Computed values

formula & symmetry & theory & effective electron mass in the b direction [m_e] & electron m* (∥ a) [m_e] \\
\hline
CuO$_{7}$P$_{2}$Zn & P2$_{1}$/c & DFT-r2SCAN & 5.1 & 24 \\